Calculated properties

## GaAs (gallium monoarsenide) (space group #216), Si on Ga's site at the Ga core of the Frank partial of vacancy type, partial with b = 1/3⟨111⟩ bounding a (111) stacking fault, ξ ∥ ⟨110⟩, lowest-energy core of those found, 1 defect per 16.0 Å of line length
r2SCAN results
remark: this method missed its lab check in Si; includes the potential of a charged line, which depends on the cell
dislocation binding energy for a Fermi level 0.09 eV above the valence band maximum, positive if attractive: 0.54 eV
dislocation binding energy for a Fermi level 0.85 eV above the valence band maximum, positive if attractive: 0.93 eV

## the aqueous oxidation of the Si-Si bond of SiF3-SiH3 (a cluster model of silicon) by H2SO5, 3 further explicit waters, etchant at 1 mol/L, its parts already together, multistep oxidation
ωB97M-V/SMD//B3LYP-D4 results
remark: this method missed its lab check
electronic complexation energy (reactant complex minus separated reactants): -18.6 kJ/mol
ΔE_elec of TS1 (Si–O formation, H transfer) vs. separated reactants: 11.7 kJ/mol
ΔE_elec of the intermediate (adduct) vs. separated reactants: 6.0 kJ/mol
SCF energy of TS2 relative to the separated reactants, Si-O bond making, Si-Si and O-O bond rupture with H transfer: 19.7 kJ/mol
product complex (PC) electronic energy relative to infinitely separated reactants: -574.5 kJ/mol

## gaseous CaH2, name: calcium dihydride
binary-encounter-Bethe (BEB) theory on G0W0 levels//ωB97X-D3(BJ) results
remark: not checked against measurements
energy of the electron-impact ionisation cross-section maximum: 39 eV

## wurtzite GaN (space group P63mc), Pt on Ga's site, charge -1, spin 1, about C3v symmetry, nucleus: Pt with 4 N at 2.09 to 2.18 Å, part of the defect and with the most spin
PBEsol on HSE06 geometries results
net unpaired spin inside the atomic Voronoi polyhedron: 1.018 electrons

## polar orthorhombic hafnium(IV) oxide (space group #29), F-Si pair (F(O)–Si(Hf)), charge 0, spin 1/2, on the O site with 3 Hf at a mean 2.10 Å, about C1 symmetry, nucleus: F with 2 Hf at 2.07 to 2.17 Å, part of the defect, 2.63 Å from the atom with the most spin
r²SCAN on HSE06 geometries results
remark: this charge is never the stable one; the electron may be partly the host's own
net unpaired spin inside the atomic Voronoi polyhedron: 0.039 electrons

## galena (lead monosulfide) (space group #225), O interstitial defect
HSE06 results
remark: a further charge may be stable; a lower state may be missing; this method missed its lab check
most positive stable charge: 0.00 e
lower limit of the stable charge states: -2 e

## dissociation of WOF4* into WOF3* and F* on the Si-terminated (112) surface of tetragonal WSi2 precovered with 14.5 F atoms/nm², cell cross-section 1.24 nm^2
RPBE//rev-vdW-DF2 results
remark: the surface itself rearranges; the layer has a lower arrangement that the search missed; the layer rearranges into a higher form than its reference, and a lower one may exist; may include a further rebuilding of the surface; the reactant is unbound in this method, so this means little
forward activation barrier from the adsorbed reactant: 2.71 eV

## Ru2Al3 (space group I4/mmm), Co migration by the vacancy mechanism, on Ru's site, paired with a vacancy of Ru
optB86b-vdW on r²SCAN geometries results
remark: not checked against measurements; an upper bound; activation energies built on it missed their lab check
E_m in the (001) plane: 3.08 eV
E_m (3D), upper bound: 5.71 eV
highest saddle-point energy for solute jumps, relative to the most stable solute–vacancy pair: 2.76 eV